The recoil ejection of InF from the surface of reconstructed amorphous InGaZnO4 with OH, then OH replaced by F at 3.4 per nm² (InF pushed outward along the surface normal as a whole, 4 In-O and 1 In-F bonds to the substrate, In 1.99 Å under the highest atom, 1.16 nm² surface cell, 0 K) was studied in r²SCAN+rVV10 on r²SCAN geometries (remark: not checked against measurements; a learned potential made the glass), where its energy required to fully detach neutral InF without re-optimisation of either fragment equals 8.53 eV.
The recoil ejection of Mo from the surface of clean Mo(100) surface after addition of 10.1 N/nm² (kick along the outward normal to Mo, 9 Mo-Mo and 4 Mo-N bonds to the surface, 0.25 Å below the highest atom, 0.79 nm² cell at 0 K) was studied in r²SCAN+rVV10 on r²SCAN geometries (remark: the same calculation in r2SCAN missed its lab check on differences between elements' cohesive energies), where its energy cost of removing a neutral molybdenum atom with all atomic positions fixed equals 8.02 eV.
Within RPBE on r²SCAN geometries, the recoil ejection of O from the surface of clean Al(110) surface after addition of 26.7 O/nm² (topmost O, bonded to 2 Al atoms of the slab, initial velocity along the outward normal, 0.90 nm² supercell, T = 0 K) (remark: the same calculation in r2SCAN missed its lab check on differences between elements' cohesive energies) is found to have an energy cost of removing a neutral oxygen atom with all atomic positions fixed of 8.38 eV.
The recoil ejection of Cl from the surface of Cl-substituted monolayer MoS2 (1.4 Cl per nm² on S sites) (topmost Cl, bonded to 3 Mo atoms of the slab, initial velocity along the outward normal, 1.40 nm² supercell, T = 0 K) was studied in HSE06 on r²SCAN geometries (remark: not checked against measurements), where its energy cost of removing a neutral chlorine atom with all atomic positions fixed equals 2.80 eV.
Within PBEsol on r²SCAN geometries, the recoil ejection of HfCl from the surface of initially bare monoclinic HfO2(-111), then modified (added HCl: 3.1 per nm²) (kick along the outward normal to the group HfCl as a whole, which has 5 Hf-O bonds to the surface and whose Hf lies 2.47 Å below the highest atom, 1.31 nm² cell at 0 K) (remark: not checked against measurements) is found to have an energy required to fully detach neutral HfCl without re-optimisation of either fragment of 20.00 eV.
The recoil ejection of ZnCl from the surface of originally bare wurtzite ZnO(10-10) on which O has been replaced by 2 Cl at 1.5 per nm² (ZnCl with its bridging ligands kicked collectively along the outward normal, 2 Zn–O + 1 Zn–Cl + 2 Cl–Zn bonds to the surface, Zn depth 2.85 Å below the top atom, cell area 1.34 nm², 0 K) was studied in DFT-r2SCAN (remark: not checked against measurements), where its energy required to fully detach neutral ZnCl without re-optimisation of either fragment equals 7.08 eV.
Within RPBE on r²SCAN geometries, the recoil ejection of CuCl from the surface of initially bare Cu(111), then modified (added Cl: 6.1 per nm²) (kick along the outward normal to the group CuCl as a whole with ligands that it shared with its neighbours, which has 9 Cu-Cu and 2 Cl-Cu bonds to the surface and whose Cu lies 1.86 Å below the highest atom, 0.66 nm² cell at 0 K) (remark: the same calculation in r2SCAN missed its lab check on differences between elements' cohesive energies) is found to have an energy required to fully detach neutral CuCl without re-optimisation of either fragment of 3.05 eV.
Within r²SCAN+rVV10 on r²SCAN geometries, the recoil ejection of AlF from the surface of α-Al2O3(0001), clean to start with, with oxygen replaced by 2 fluorine atoms at 5.1 per nm² (AlF with its bridging ligands kicked collectively along the outward normal, 2 Al–O + 2 Al–F + 1 F–Al bonds to the surface, Al depth 1.70 Å below the top atom, cell area 1.37 nm², 0 K) (remark: not checked against measurements) is found to have an energy required to fully detach neutral AlF without re-optimisation of either fragment of 13.06 eV.
Within r²SCAN+rVV10 on r²SCAN geometries, the recoil ejection of SiO from the surface of Si0.5Ge0.5 (100) (2×1) dimer-reconstructed surface, one H per dimer atom, with 6.5 extra O/nm² (SiO with its bridging ligands kicked collectively along the outward normal, 1 Si–Ge + 2 Si–O + 1 O–Si bonds to the surface, Si depth 2.45 Å below the top atom, cell area 1.22 nm², 0 K) (remark: not checked against measurements) is found to have an energy required to fully detach neutral SiO without re-optimisation of either fragment of 12.65 eV.
The recoil ejection of SiF3 from the surface of H/Si(110) (initially one H atop each surface Si) with 4.8 × 10¹⁴ cm⁻² of added HF (1.25 nm² cell, 0 K, initial velocity along the outward normal given to the whole SiF3 unit, which is anchored by 1 Si-Si bond and whose Si sits 1.43 Å below the top atom) was studied in r²SCAN+rVV10 on r²SCAN geometries (remark: the same calculation in r2SCAN missed its lab check on differences between elements' cohesive energies), where its energy required to fully detach neutral SiF3 without re-optimisation of either fragment equals 3.39 eV.
The recoil ejection of SiCl(NH2) from the surface of HCl-modified (3.4 nm⁻²) reconstructed a-Si3N4 surface with NH2 and NH (whole SiCl(NH2) group kicked along the outward surface normal, 2 Si–N bonds to the surface, group's Si atom 1.89 Å below the topmost atom, 1.16 nm² cell, 0 K) was studied in HSE06 on r²SCAN geometries (remark: not checked against measurements; a learned potential made the glass), where its energy required to fully detach neutral SiCl(NH2) without re-optimisation of either fragment equals 8.03 eV.
The recoil ejection of ZrF from the surface of m-ZrO2(-111) surface, modified from bare by replacing O with 2 F (6.8 nm⁻²) (ZrF with its bridging ligands kicked collectively along the outward normal, 4 Zr–O + 3 Zr–F + 1 F–Zr bonds to the surface, Zr depth 2.95 Å below the top atom, cell area 1.33 nm², 0 K) was studied in PBEsol on r²SCAN geometries (remark: not checked against measurements), where its energy required to fully detach neutral ZrF without re-optimisation of either fragment equals 20.00 eV.